The (10-10) surface of Al5InN6 (P31m) (9.6 Å film) was studied in PBE, where its CBM depth below vacuum equals 3.65 eV.
Within PBE, BrFNa2(110) (P4/mmm, #123) (8.4 Å film) is found to have a surface energy per unit area of -0.04 J/m².
FeNiPt2 (P4/mmm, #123) was studied in PBEsol, where its D(E) averaged from about 0.4 eV below to about 0.4 eV above E_F equals 0.924 states/eV per atom, its spin polarization P close to the Fermi level equals -52.44 % and its largest local spin magnetic moment μ_spin equals 3.177 μB.
LiNaNbO6Ta (C2, #5) was studied in BLYP (remark: doubtful: the cell and its end members may not have kept one structure), where its mixing energy relative to Li2TaNbO6 and Na2TaNbO6 in the C2 structure equals -4.326 meV/atom.
A La_Sc center in AgP2S6Sc (P-31c, #163) (1 in 4) was studied in MACE-MPA-0+D3(BJ) (machine-learned potential), where its energy of substitution equals -0.16 eV.
Within LDA, YAl3N4 (C2/m) is found to have an atomic volume of 9.8 Å³/atom.
Within PBEsol, a Sb_Ge center (site 1 of 2) in Ge2STe (Cm, #8) (1 in 18) is found to have a unit-cell parameter a of 7.287 angstrom, a b of 3.970 angstrom, a c of 6.852 angstrom, a doped-site bond distance d_avg, averaged over the 6 nearest neighbours of 2.972 angstrom and a change in cell volume per atom of 1.161 %.
Within RPBE, the (11-20) surface of HfZrCN (R3m) (9.8 Å film) is found to have a D(E) averaged from about 0.2 eV below to about 0.2 eV above E_F of 0.387 states/eV per atom.
An isolated sheet of 1T-Se2Ti (2 layers) was studied in r2SCAN, where its workfunction equals 5.48 eV.
Within LDA, the (010) surface of ZrP2 (Pnma) (5.2 Å film) is found to have a workfunction of 4.47 eV.
Within r2SCAN, NbMo2 (P-3m1) is found to have a D(E) averaged from about 0.2 eV below to about 0.2 eV above E_F of 0.510 states/eV per atom.
A neutral v_Ti center in rutile O2Ti (P4_2/mnm, #136) (24-atom cell, O-rich) was studied in MACE-MPA-0 (machine-learned potential) (remark: doubtful), where its ΔE_f equals 4.64 eV.
Within RPBE, Al3As2P (Cmc2_1, #36) (remark: doubtful: it includes the strain energy of another functional's geometry) is found to have a mixing energy relative to AlP and AlAs in the P63mc structure of 3.072 meV/atom.
A neutral H_i center in Hg3SeTe2 (P3m1, #156) (24-atom cell, from the pure elements) was studied in LDA (remark: doubtful: it includes the strain energy of another functional's geometry), where its ΔE_f equals 0.58 eV.
Within PBE, a neutral v_Mg center in wurtzite MgTe (36-atom cell, Te-rich) (remark: doubtful) is found to have a ΔE_f of 2.21 eV.
A P_Se center (site 1 of 3) in Ge2SSe3 (P3m1, #156) (1 in 12) was studied in r2SCAN (remark: doubtful: it includes the strain energy of another functional's geometry), where its energy of substitution equals 1.41 eV.
As4Mo5(110) (I4/m, #87) (20.3 Å film) was studied in PBEsol, where its workfunction equals 4.21 eV.
A Ge_Si center (9-fold site) in Pt2Si (P31m, #157) (1 in 9) was studied in PBEsol, where its D(E) averaged from about 0.4 eV below to about 0.4 eV above E_F equals 0.200 states/eV per atom.
An isolated sheet of HfS4Sn was studied in RPBE, where its IP equals 6.59 eV.
Within PBE, GaP (I-4m2, #119) (under +2.4% of biaxial strain in the (001) plane) is found to have a unit-cell parameter a of 3.985 angstrom and a c of 5.392 angstrom.
Within r2SCAN, an isolated sheet of 2H-S2Ta (4 layers) is found to have a D(E) averaged from about 0.2 eV below to about 0.2 eV above E_F of 0.714 states/eV per atom.
Within HSE06, Pb2SSe(11-20) (P3m1, #156) (6.3 Å film) is found to have an IP of 4.92 eV.
Within PBEsol+D3, a neutral In_Ga center (site 7 of 7) in Ga7InN8 (P3m1, #156) (48-atom cell, from the pure elements) (remark: doubtful: it includes the strain energy of another functional's geometry) is found to have a ΔE_f of 1.71 eV.
Within PBEsol, a film, in (010) orientation, of LaO3Y (about 8 Å thick (on the ordered crystal's own axes), with Sc for the outermost La) is found to have a mean nearest-neighbor separation of 2.094 angstrom, a geometric thickness (center to center of the outermost atoms) of 5.899 angstrom and a separation between a replacement atom and the closest atom in the rest of the thin film of 1.968 angstrom.
Within PBEsol, Ga2Zr3(100) (P4/mbm, #127) (3.6 Å film) is found to have a D(E) averaged from about 0.2 eV below to about 0.2 eV above E_F of 1.579 states/eV per atom.
AuCu3Sn4(010) (C2/m, #12) (10.7 Å film) was studied in r2SCAN, where its D(E) averaged from about 0.2 eV below to about 0.2 eV above E_F equals 0.322 states/eV per atom.
Within LDA (VWN), an isolated sheet of 1T'-MoTe2 (1 layer) is found to have a D(E) averaged from about 0.2 eV below to about 0.2 eV above E_F of 0.268 states/eV per atom.
As substituting for Se in ZrTiS3Se (P3m1) (1 in 4) was studied in rev-vdW-DF2, where its D(E) averaged from about 0.4 eV below to about 0.4 eV above E_F equals 0.344 states/eV per atom.
CoNiSi(100) (Pmn2_1, #31) (7.4 Å film) was studied in PBE, where its surface energy per unit area equals 2.25 J/m².
Within HSE06@PBE, GeO4Zr(100) (I-4m2, #119) (3.9 Å film) is found to have a CBM depth below vacuum of 4.14 eV.
Within HSE06@PBE, a sheet of Mo2S3Se (Cm) (4 layers) (remark: doubtful) is found to have an IP of 5.86 eV.
Within PBE+D3(BJ), CdO2Zn(11-20) (R3m, #160) (8.4 Å film) is found to have an IP of 5.50 eV.